According to MGGAC, TiSn$_3$SSe$_7$ (Pm) (remark: doubtful: the gap is so narrow that the bands may be crossed or inverted) has a computed E$_g$ (direct) of 0.715 eV.